{"compound": "RbHgBiBr3Cl3", "space_group": "No. 1", "method": "r²SCAN", "cell volume per atom [Å3/atom]": 37}
{"compound": "SrAlO3", "space_group": "No. 221", "method": "GGA-PBEsol", "cell volume per atom [Å3/atom]": 11}
{"compound": "CsNa2YCl6", "space_group": "No. 146", "method": "r²SCAN", "cell volume per atom [Å3/atom]": 30}
{"compound": "AlGa3TeSe2S", "space_group": "No. 6", "method": "PET-MAD-S 1.6+D3(BJ) (machine-learned potential)", "cell volume per atom [Å3/atom]": 26}